18R-zinc monosulfide
functional: PBEsol
unit cell dimension a: 3.787 Å
lattice parameter c: 55.76 Å
crystal density: 4.205 g cm⁻³
average nearest-neighbor distance: 2.320 Å
minimum first-shell distance around Zn: 2.319 Å
longest Zn–X distance (X = first-shell neighbor): 2.325 Å
lab value: a = 3.82, c = 46.8 Å (15R, hexagonal axes); ZnS (phase not stated): density = 4.08 g/cm³ (CVD)

wurtzite cadmium monosulfide [P63mc], -0.8% biaxial strain in the (0001) plane
functional: PBE
unit cell dimension a: 4.166 Å
lattice parameter c: 6.883 Å
crystal density: 4.636 g cm⁻³
average nearest-neighbor distance: 2.559 Å
minimum first-shell distance around Cd: 2.559 Å
longest Cd–X distance (X = first-shell neighbor): 2.569 Å
lab value: unstrained CdS (hexagonal, P63mc): a = 4.136, c = 6.713 Å, density = 4.82 g/cm³ (298 K)

chalcopyrite zinc germanium diarsenide, -3% uniaxial strain along [001]
functional: PBE
unit cell dimension a: 5.812 Å
lattice parameter c: 11.03 Å
crystal density: 5.133 g cm⁻³
average nearest-neighbor distance: 2.473 Å
minimum first-shell distance around As: 2.471 Å
longest As–X distance (X = first-shell neighbor): 2.478 Å
lab value: unstrained ZnGeAs2 (chalcopyrite, I-42d): a = 5.672, c = 11.153 Å (298 K), density = 5.32 g/cm³

Nb1 O4 V1 [Cmmm], +1% biaxial strain in the (001) plane
functional: r2SCAN
unit cell dimension a: 6.635 Å
unit-cell parameter b: 6.744 Å
lattice parameter c: 3.000 Å
crystal density: 5.142 g cm⁻³
average nearest-neighbor distance: 1.996 Å
minimum first-shell distance around V: 2.000 Å

Co4 Hf1 Si4 Zr1 [C2/m], -1% biaxial strain in the (010) plane
functional: r2SCAN
unit cell dimension a: 10.17 Å
unit-cell parameter b: 3.736 Å
lattice parameter c: 7.343 Å
crystal density: 7.886 g cm⁻³
average nearest-neighbor distance: 2.335 Å
minimum first-shell distance around Zr: 2.865 Å

Co4 Ti1 W1 [F-43m]
functional: PBE
unit cell dimension a: 6.619 Å
crystal density: 10.71 g cm⁻³
average nearest-neighbor distance: 2.471 Å
minimum first-shell distance around Ti: 2.743 Å
longest Ti–X distance (X = first-shell neighbor): 2.866 Å

Mg1 Pb3 [P-6m2]
functional: PBE
unit cell dimension a: 3.526 Å
lattice parameter c: 11.04 Å
crystal density: 9.025 g cm⁻³
average nearest-neighbor distance: 3.317 Å

Mo1 Se1 Te1 [R3m]
functional: PBE+D3(BJ)
unit cell dimension a: 3.393 Å
lattice parameter c: 19.65 Å
crystal density: 7.691 g cm⁻³
average nearest-neighbor distance: 2.595 Å
minimum first-shell distance around Mo: 2.537 Å
longest Mo–X distance (X = first-shell neighbor): 2.712 Å